First-principles data

| Compound | Method | Remark | Migration barrier of the Cu_Au–V_Au complex in the [001] direction [eV] | Cu interstitial/interstitialcy migration energy, [001] direction [eV] | Cu interstitial/interstitialcy migration energy, [1-30] direction [eV] |
|---|---|---|---|---|---|
| Cu migration along the Σ5 (310)[001] symmetric tilt grain boundary in fcc Au | RPBE | the same calculation in r2SCAN missed its lab check | 0.36 | 0.29 | 0.53 |